* CrVNd₂O₆ [P4/mmm], at 8 GPa: DFT-PBE density of states within about 0.2 eV of the Fermi energy 1.450 states/eV per atom, spin polarization near the Fermi level 86.65 %, largest local spin magnetic moment μ_spin 3.156 Bohr magnetons
* wurtzite SiGe [P63mc]: HSE06@PBE theoretical band-gap energy 0.96 eV; vs measured: Si0.5Ge0.5 (alloy, amorphous): optical gap 1.45 eV (film, hydrogenated a-Si,Ge:H, about 50 at.% Ge, glow discharge, Tauc plot)